## Ag(111) (clean surface), surface Ag atom (bonded to 9 Ag; level with the surface's top heavy atom; one of 16 alike)
r2SCAN ΔSCF on r2SCAN+rVV10 geometries results
core-level Ag 3d5/2 binding energy (from the Fermi level, calibrated to one measured line): 368.14 eV
core-level Ag 3d5/2 binding-energy shift (relative to the substrate's own line): -0.18 eV
initial-state part of the Ag 3d5/2 shift (relative to the substrate's own line): -0.29 eV
final-state (screening) part of the Ag 3d5/2 shift (relative to the substrate's own line): 0.11 eV